* B2S2Te9 in C2, monoclinic: r²SCAN+D4 average volume per atom 29.4 Å³/atom
* ordered Sr0.5Ca0.5O in P4/nmm, tetragonal, (4,4) superlattice: PBEsol average volume per atom 15.3 Å³/atom